Task: estimate the r2SCAN+rVV10 result for Ag2PaRb2Te4 [C2/m, no. 12].
Answer: avg. Bader charge (Rb) 0.78 e, avg. Bader charge (Ag) 0.09 e, avg. Bader charge (Pa) 1.92 e and avg. Bader charge (Te) -0.92 e

Task: estimate the DFT-r2SCAN result for GeInNi [F-43m, no. 216].
Answer: Ni–Ge nearest-neighbor distance 2.57 Å and Ni–In nearest-neighbor distance 2.57 Å

Q: What does DFT-r2SCAN give for Cu2Rh4Sr3 [C2/m, no. 12]?
A: The volume dependence of the magnetic moment, ∂ln m/∂ln V is 2.01 and the incompressibility K is 76.6 GPa.

Q: What does r2SCAN+U give for FeMg30O32Zn [P4/mmm, no. 123]?
A: The electron effective mass in the ab plane is 14 mₑ and the effective mass of electrons along the crystallographic c axis is 12 mₑ.

Q: What does DFT-r2SCAN give for Ti2Co3In [P-3m1]?
A: The electronic density of states at the Fermi level N(E_F) is 0.35 per eV per atom.

Task: estimate the DFT-r2SCAN result for MnIrP [Pnma].
Answer: bulk modulus 167 GPa

Q: What does DFT-r2SCAN give for Au5Sr4Zn2 [P2/m, no. 10]?
A: The theoretical E_gap is 0.00 eV.

Q: What does DFT-r2SCAN give for Ti13Ni2 [P-1]?
A: The unscreened plasma frequency is 1.74 eV, the v_F,rms is 1.36 ×10⁵ m/s, the ρ·λ is 24.0 ×10⁻¹⁶ Ω m², the lowest free-carrier plasma energy is 1.61 eV, the highest plasma frequency ω_p in any direction is 1.92 eV and the resistivity × MFP along the best axis is 20.1 ×10⁻¹⁶ Ω m².

Q: What does r2SCAN shifted to the HSE06 gap give for EuAlH5 [P212121]?
A: The n (E ∥ a, λ = 589 nm) is 2.50, the refractive index n_b at 589 nm is 2.47 and the index of refraction for c-polarized light (589 nm) is 2.42.

Q: What does r2SCAN+rVV10 give for C6H15NO8 [P2_1, no. 4]?
A: The mean C Bader volume is 6.2 Å3, the mean H Bader volume is 3.5 Å3, the mean O Bader volume is 16.4 Å3 and the mean N Bader volume is 12.8 Å3.

Q: What does DFT-r2SCAN give for Bi2LaO4Se [P4/mmm, no. 123]?
A: The interband contribution to ε_2 at 0.5 eV is 7.7, the interband contribution to ε_2 at 0.75 eV is 7.4, the interband contribution to ε_2 at 1 eV is 1.4, the interband contribution to ε_2 at 1.25 eV is 2.9, the interband contribution to ε_2 at 1.5 eV is 2.4 and the interband contribution to ε_2 at 2 eV is 1.2.

Task: estimate the r2SCAN shifted to the HSE06 gap result for CaF6NaTl [P4_2nm, no. 102].
Answer: long-wavelength index of refraction 1.47, electronic dielectric constant 2.17, n(589 nm) 1.49, optical birefringence (λ → ∞) 0.034, 589 nm birefringence 0.036 and Abbe number (ν_d) 54